Computed values

According to DFT (r2SCAN), a (11-20)-oriented rhombohedral perovskite PrNiO3 surface has a surface energy per unit area of 1.35 J/m².

According to DFT (r2SCAN), a (310)-oriented Au3InBi2 surface (Cmcm, #63) has a surface energy per unit area of 0.49 J/m².